First-principles data

[PBE0-D3(BJ) on r2SCAN+rVV10 geometries] Si2N2O (amorphous), reaction Si-N + NH3 → Si-NH2 + H-N of one molecule with one Si-N bond, for one 1.76 Å bond between the attacked Si (bound to 2 O, 2 N) and the leaving N (bound to 3 Si, at 116° and 130° to the bond), selected for a low-energy transition state (remark: barely checked against measurements; a learned potential made the glass; probably about 0.2 eV too low, to judge by coupled cluster on molecules): transition-state energy relative to the gas-phase molecule and pristine glass = 0.25 eV, reaction barrier measured from the molecule's most stable state beside the bond = 0.56 eV
[HSE06 on r2SCAN geometries] tantalum nitride (Ta4N3) (space group I4/mmm, No. 139), Al diffusion via vacancies, ordered-alloy cell, substitutional defect at Ta as a complex with a Ta monovacancy (remark: not checked against measurements; a hybrid on so coarse a k-mesh is unreliable in a metal; activation energies built on it missed their lab check): migration energy in the (001) plane = 4.35 eV
[r2SCAN+rVV10] O3 adsorbate on F-modified α-cristobalite SiO2(101) (F: 4.9 nm⁻²), adsorbed without dissociation, 0.61/nm²: total Bader charge summed over the adsorbate atoms, net of nuclear charge = 0.00 e, E_vac(after adsorption) − E_vac(before adsorption) = -0.15 eV
[PBEsol on HSE06+D3(BJ) geometries] a-Al2O3/ML-MoS2, O dangling bond (backed by one Al) with F in place of the O (charge 0; 0.8 Å into the amorphous Al2O3 from the interface; nearest its centre are F at 0.0 Å, Al at 1.7 Å and H at 2.5 Å) in a stack (remark: atoms' shifts narrowly missed their lab check; one small model of the interface): O 1s ΔBE due to the defect (initial state, single atom, r = 3.0 Å from the defect centre) = 0.43 eV, defect-induced S 2p core-level binding energy shift (initial-state approximation, mean of 2 atoms at 3.1 Å from the defect centre) = -0.02 eV, Al 2p ΔBE due to the defect (initial state, single atom, r = 3.4 Å from the defect centre) = 0.00 eV, Al 2p ΔBE due to the defect (initial state, single atom, r = 3.7 Å from the defect centre) = 0.00 eV, Al 2p ΔBE due to the defect (initial state, single atom, r = 3.8 Å from the defect centre) = 0.06 eV, O 1s ΔBE due to the defect (initial state, single atom, r = 4.0 Å from the defect centre) = 0.03 eV
[r²SCAN] complex of added fluorine and a trivalent silicon center (back-bonded to three C) near the interface in Al2O3-covered 4H-SiC(0001), 0.9 Å deep in 4H-SiC, interface 1, Si-face (0001) 4H-SiC/Al2O3 (remark: one site in one model; the site was built around H, so may be tight; a lower structure may be missing; not checked against measurements): ΔE_pass (molecular F2 reference, E_F at 4H-SiC midgap, negative if exothermic) = -5.49 eV, passivation reaction energy (negative if exothermic) from HF, releasing 1/2 H2 (Fermi level at mid-gap of 4H-SiC) = -2.67 eV
[PBE0-D3(BJ)//ωB97X-D3(BJ)] gas-phase dissociative ionization e⁻ + TaCl3(OtBu) → TaCl3⁺ + OtBu + 2 e⁻ (remark: not checked against measurements): reaction threshold energy from thermochemistry at 0 K = 12.17 eV
[rev-vdW-DF2//r2SCAN+rVV10] clean TiN(100), MoOCl4 adsorbed on a full inhibitor layer of bis(dimethylamino)dimethylsilane (bound by SiMe2(NMe2)2 → SiC4H12N* + C2H6N*; 1.1 per nm²), 1.78 nm² of surface per supercell (remark: not checked against measurements): molecular adsorption energy (negative if bound) = -4.72 eV
[transition-state theory on CCSD(T)//ωB97M-V] gas-phase reaction Mo(O)HF2 → MoOF + HF (remark: not checked against measurements; the products need a change of spin): log10 of the high-pressure-limit rate constant in s⁻¹ at 200 °C = -11.2, log10 of the high-pressure-limit rate constant in s⁻¹ at 300 °C = -6.8, log10 of the high-pressure-limit rate constant in s⁻¹ at 400 °C = -3.8
[PBEsol] Cl substituting for Al at the Σ5 (310)[001] symmetric tilt grain boundary in RuAl with the CsCl structure, 0.84 nm² per solute atom (remark: not checked against measurements): Rice-Wang change in work of separation per solute atom, solute at its most stable site on either fracture surface (negative if embrittling) = -2.43 eV
[r2SCAN+rVV10] Mg and Hf co-doped wurtzite GaN (16.7% and 16.7% of cation sites, respectively), (0001) film, +2% epitaxial strain, one Ga32Mg8Hf8N48 SQS supercell: mean BEC of Ga perpendicular to c = 2.72 e, mean c-axis Born effective charge of Ga = 2.82 e, mean BEC of Mg perpendicular to c = 1.88 e, mean c-axis Born effective charge of Mg = 2.07 e, mean BEC of Hf perpendicular to c = 3.49 e, mean c-axis Born effective charge of Hf = 4.19 e
[r²SCAN] cubic ceric oxide, N interstitial: minimum N–O interatomic distance in charge state +2 = 1.36 Å
[PBEsol + Boltzmann transport with a constant relaxation time] NiSi2P3 (space group Imm2, No. 44), r2SCAN cell and atomic positions, with b > c > a (remark: the same calculation in r2SCAN missed its lab check on Hall coefficients for a constant mean free path; so anisotropic that a polycrystal's value can lie far from the mean): initial slope dρ_H/dB of the ordinary Hall resistivity for B ∥ a at 295 K (negative if electron-like) = 29.9 ×10⁻¹⁰ m³/C, normal Hall coefficient at 295 K (low field along b, negative for n-type conduction) = 5.33 ×10⁻¹⁰ m³/C, ordinary part of the weak-field Hall coefficient at 295 K for H//c (R_H < 0 if electron-like) = 5.71 ×10⁻¹⁰ m³/C, ordinary R_H at 295 K (low-field limit, directional average, negative if electron-like) = 13.6 ×10⁻¹⁰ m³/C
[r2SCAN+rVV10] Mo(100) slab, initially bare, with S surface coverage of 7.6 atoms per square nanometre, periodic surface cell, 0.79 nm² in area (remark: r2SCAN+rVV10's magnetism here may be an artefact; this method missed its lab check on level shifts): surface work function = 4.53 eV, Δφ vs. the unmodified surface = 0.38 eV
[r²SCAN] amorphous InGaZnO4 (cooled at 270 K/ps), Ga atom (bonded to 4 O; 3.21 Å from the defect) at an O vacancy (charge 0; the missing O was bonded to 2 In and 1 Ga; nearest metals Ga at 1.7 Å, In at 2.0 Å, In at 2.5 Å, Zn at 2.9 Å and In at 3.0 Å) (remark: such values missed their lab check; a learned potential made the glass): ⁷¹Ga quadrupolar coupling constant C_Q = 18.2 MHz, η_Q = 0.48
[r2SCAN+rVV10] fluorinated monoclinic HfO2(-111), with 18.3 F per nm², surface Hf atom (bonded to 4 F and 4 O; 2.2 Å below the adsorbate-free surface's top heavy atom) beside intact adsorbed HCOOH, coverage 0.76 per nm² (remark: the surface is metastable, as it has a lower form; a bond of the surface opens): minimum Hf–F bond length = 1.89 Å, longest Hf-F bond distance = 2.25 Å, minimum Hf–O bond length = 2.09 Å, longest Hf-O bond distance = 2.42 Å
[r²SCAN] Ni at the Cu(111)/TaN(0001) coincidence interface with Ta-terminated WC-type TaN, Γ = 1/0.66 atoms/nm², 4:3 interface supercell, twisted by 30°, TaN lattice strained -0.6% and -0.6% (remark: this method missed its lab check; an idealized interface, with no sites tried inside the TaN; the host has moments that may be an artifact; the conductor would break within itself first): ΔW_sep per solute atom (Rice-Wang), solute on the Cu fracture surface, negative for embrittlement = 0.33 eV, areal change in interface separation energy caused by the solute, solute left on the Cu surface = 0.08 J m-2
[r²SCAN] wurtzite AlN with Sc on 25% of the cation sites, (0001) film at +1% biaxial strain, one quasi-random Al36Sc12N48 cell, uniform polarization reversal through the layered hexagonal structure: switched charge density along c divided by two (P_s) = 111.2 μC/cm²
[ωB97M-V//ωB97X-D3(BJ)] dissociation of gaseous PFBr⁺ into PF and Br⁺ (remark: not checked against measurements): E_diss at 0 K = 6.06 eV
[transition-state theory on rev-vdW-DF2//r2SCAN+rVV10] H-covered Ge(001)-2×1, strained by −3.0% in its plane, reaction H* + H* → H2(g) (recombinative desorption) with one atom from each of two neighbouring top atoms that aren't dimerised (GeH-H and GeH-H), 2.41 nm² cell (remark: r2SCAN+rVV10 missed its lab check on barriers; a lower path may exist): base-10 logarithm of the barrier-crossing rate constant in s⁻¹ at 300 °C = -0.7, base-10 logarithm of the barrier-crossing rate constant in s⁻¹ at 400 °C = 1.7, base-10 logarithm of the barrier-crossing rate constant in s⁻¹ at 500 °C = 3.6
[PBE0-D3(BJ) on r2SCAN+rVV10 geometries] Si3N4 (amorphous), reaction Si-N + HCl → Si-Cl + H-N of one molecule with one Si-N bond, at a typical 1.8 Å bond making Si–N–Si angles of 100° and 135°, target Si bonded to 4 N, leaving N to 3 Si (remark: the same calculation in r2SCAN+rVV10 missed its lab check on reaction energies; a learned potential made the glass; other bonds change too; the molecule splits at another bond first): reaction energy relative to the gas-phase molecule and the pristine glass (negative = exothermic) = 0.83 eV
[r2SCAN+rVV10] H-covered Si(111) with one adatom bound to each topmost Si, etch step (*Si)Si(OH)3 → *Si(OH) + Si(OH)2(g) (Si(OH)2 leaving), simulation box with 1.15 nm² in-plane area: Δμ_⊥ per cell (outward positive, post-step minus pre-step surface, any gas product gone) = 0.01 e Å
[transition-state theory with Eckart tunneling on ωB97M-V//ωB97X-D3(BJ)] the gas-phase oxidative addition PtCl2(CO)2 + H2 → PtH2Cl2(CO)2 (remark: this method missed its lab check on rates; may be far slower at low pressure): log10 of the fraction of collisions leading to reaction at 100 °C (high-pressure limit) = -19.8, log10 of the fraction of collisions leading to reaction at 200 °C (high-pressure limit) = -16.3, log10 of the fraction of collisions leading to reaction at 300 °C (high-pressure limit) = -13.9, log10 of the fraction of collisions leading to reaction at 400 °C (high-pressure limit) = -12.3
[PBEsol] wurtzite GaN doped with 25% Sc on the cation sites, biaxially strained (-1%) (0001) film, single Ga36Sc12N48 SQS, coherent polarization reversal through the layered hexagonal phase (remark: not checked against measurements): polarization switching barrier = 420.7 meV per formula unit, end-point energy difference of the switching path (final minus initial) at fixed dopant arrangement = 1.5 meV per formula unit
[r²SCAN] an O vacancy holding one H in amorphous In-Ga-Zn oxide (In:Ga:Zn = 2:1:2), charge -1, with H bonded to Ga at 1.52 Å, In at 2.15 Å, and 2.23 Å from the nearest O (remark: a learned potential made the glass; this method's wavenumbers just missed their lab check): top harmonic frequency among the H vibrations = 2129 cm-1, net charge on H by Bader partitioning = -0.39 e